| Formula | Space group | Case | Functional | Remark | Result | observed |
|---|---|---|---|---|---|---|
| rhombohedral MgTe | R3m | Cl substituting for Te (site 3 of 3), 1 out of 12 | HSE | - | computed width of the largest electronic gap close to E<sub>F</sub> 2.399 eV; computed energy gap between occupied and unoccupied states 0.000 eV | undoped MgTe (phase not stated): band gap = 3.5 eV (approximate value) |
| orthorhombic Ca<sub>2</sub>CdBi<sub>2</sub> (100) surface | Cmc2<sub>1</sub> | 9.5 Å thin film | GGA-PBEsol | - | electron affinity (EA) 3.67 eV | - |
| tetragonal Mg<sub>2</sub>HfGa<sub>5</sub> | I4/mmm | - | HISS | - | near-Fermi-level density of states (DOS, window half-width ≈ 0.2 eV) 0.256 states/eV per atom | - |
| TbFe2Si2 | I4/mmm | - | PBEsol+DMFT | not the ground state | maximum long-time d-shell magnetic moment in the paramagnetic phase 0.374 μ_B; largest instantaneous d-shell moment m<sub>inst</sub> 1.716 μ_B | - |
| BaTlSb | P63mc | (10-10) surface, 12.6 Å film | r²SCAN+SOC | doubtful: it includes the strain energy of another functional's geometry | E<sub>surf</sub> 0.67 J/m2 | - |
| orthorhombic Al<sub>2</sub>Se<sub>3</sub> (110) surface | Imm2 | 18.1 Å thin film | r²SCAN | - | E<sub>vac</sub> − E<sub>VBM</sub> 6.35 eV | - |
| monoclinic Rb<sub>2</sub>AuCuTe<sub>2</sub> (010) surface | C2/m | 8.1 Å thin film | revTPSS | - | E<sub>vac</sub> − E<sub>VBM</sub> 3.07 eV | - |
| tetragonal ZrPd<sub>14</sub>Au | P4/mmm | neutral interstitial C, 32-atom supercell, referenced to the pure elements | r²SCAN+SOC | - | energy of formation 0.67 eV | - |